Al5P3As2 (Cm) / revTPSS (remark: doubtful: it includes the strain energy of another functional's geometry) / energy of formation: -0.53 eV per atom
PbZnSnS3 (P3m1) / MACE-MPA-0 (machine-learned potential) (remark: doubtful: it relaxed to a cell whose proportions differ from the given one's by over 8%) / energy of formation: -0.45 eV per atom
Li2TeF6 (P-31m) / DFT-PBEsol / energy of formation: -2.48 eV per atom
WRu3N4 (P3m1) / MS0 / energy of formation: 0.38 eV per atom
InAl2P2Bi (I-4m2) / DFT-PBEsol / energy of formation: -0.16 eV per atom
PbMgF₆ (R-3) / optPBE-vdW / energy of formation: -2.68 eV per atom
CuLi₄NI₂ (Immm) / DFT (LDA) / energy of formation: -1.09 eV per atom
Sn₂AuCu₂Ag (I4mm) / DFT-HSE06 / energy of formation: -0.02 eV per atom
Ca₂Na₂PAs (P4mm) / DFT-r2SCAN / energy of formation: -0.89 eV per atom
LiCaP (P63/mmc) / TPSS / energy of formation: -1.11 eV per atom
TaRuGe (P-6m2) / SCAN / energy of formation: -0.45 eV per atom
SrTe (P6₃/mmc) / DFT-r2SCAN / energy of formation: -1.98 eV per atom
Bi₂Pd₈PtNi (C2/m) / DFT-r2SCAN / energy of formation: -0.12 eV per atom
Al₃RhCo₂ (P4/mmm) / AM05 / energy of formation: -0.77 eV per atom
Rh₅IrSi₄ (C2/m) / DFT-PBEsol / energy of formation: -0.82 eV per atom
Pb₂BaI₆ (R-3m) / rev-vdW-DF2 (remark: doubtful: it includes the strain energy of another functional's geometry) / energy of formation: -1.31 eV per atom